Simulation summary

Crystal & Symmetry & Case & Method & Result \\
\hline
Ga8SbBr8Cl7 & C2 & - & rev-vdW-DF2 & D$_{calc}$ 3.52 g/cm3 \\
tetragonal Li$_{4}$Ho$_{5}$Ni$_{4}$Ge$_{6}$ & P4/mbm, no. 127 & - & r2SCAN meta-GGA & D$_{calc}$ 7.65 g/cm3; formation energy with respect to competing phases 151 meV per atom; total DOS at the Fermi energy 0.59 per eV per atom \\
tetragonal AgCuAl$_{2}$S$_{4}$ & I-4, no. 82 & - & r²SCAN+rVV10 & magnetic moment 0.00 Bohr magnetons per atom \\
rhombohedral Mo$_{3}$N$_{4}$(0001) & R-3m, no. 166 & - & r²SCAN+rVV10 & work function Φ 7.34 eV \\
CuAl2PN4 & Pmn21 & - & r2SCAN meta-GGA & calculated E$_{gap}$ 2.62 eV \\
Al13O20 & C2/m & - & r2SCAN meta-GGA & D$_{calc}$ 3.54 g/cm3; formation energy with respect to competing phases 74 meV per atom; energy of cohesion 6.32 eV atom⁻¹ \\
trigonal BaBiSbO$_{6}$ & P312, no. 149 & - & HSE06 hybrid DFT & calculated E$_{gap}$ 3.35 eV \\
tetragonal Ti$_{3}$Os$_{5}$Ge$_{2}$ & P4/mbm, no. 127 & NSP calculation & r2SCAN meta-GGA & ΔE$_{f}$ -0.16 eV atom⁻¹ \\
orthorhombic Cs$_{2}$CuNbTe$_{4}$ & Fddd, no. 70 & - & HSE06 hybrid DFT & calculated smallest direct band-gap energy E$_{g}$,dir 1.83 eV; calculated E$_{gap}$ with SO coupling 1.40 eV \\
cubic Sc$_{12}$Co$_{6}$Pb & Im-3, no. 204 & - & r2SCAN meta-GGA & ΔE$_{f}$ -0.24 eV atom⁻¹ \\
trigonal SnBi$_{4}$Po$_{7}$ & P-3m1, no. 164 & - & rev-vdW-DF2 & D$_{calc}$ 9.15 g/cm3; formation energy with respect to competing phases 3 meV per atom \\
tetragonal NdGaCl$_{4}$(112) & I4$_{1}$/amd, no. 141 & - & r²SCAN+rVV10 & E$_{surf}$ 0.20 J/m^2 \\